Computed values

Task: estimate the RPBE//rev-vdW-DF2 result for the fragmentation of adsorbed Al(N(CH3)2)3 into surface-bound Al(N(CH3)2)2 and N(CH3)2 species on the (110) face of NiAl terminated by aluminum and nickel.
Answer: activation energy (Ea) relative to the adsorbed reactant state 0.64 eV and transition-state level on the energy profile, with the gas-phase reactant as zero -0.11 eV

Q: What does rev-vdW-DF2//r²SCAN+rVV10 give for the removal of one surface atom as S2F(g) on F/ML-MoS2 at 5.7 F per nm² (lateral cell area of 1.40 nm²) (remark: not checked against measurements; a rebuilt layer, which a real surface needn't reach; an upper bound; its electronic state is in doubt)?
A: The energy required for removal at the least strongly held site found, any ligands being taken from the surface is 0.11 eV.

Q: What does r²SCAN + T-matrix and Boltzmann transport give for Zn on C's site in C (Fd-3m) (charge +1, 3 unpaired electrons, no free-carrier scattering) (remark: this method missed its lab check on dopants that give free carriers; leaves out scattering by the defect's spin or reorientation)?
A: The defect density threshold for 10% suppression of κph at T = 300 K is 1.6e+18 per cm³ and the defect density threshold for 50% suppression of κph at T = 300 K is 2.4e+19 per cm³.

Q: What does r²SCAN + spin-orbit coupling + Boltzmann transport give for A15 trimolybdenum silicide (Pm-3n, #223) (remark: the same calculation in r2SCAN missed its lab check)?
A: The electron mean free path λ at 295 K, from the ρλ product and the phonon-limited resistivity is 7.33 nm and the current-weighted electron mean free path at 295 K is 7.64 nm.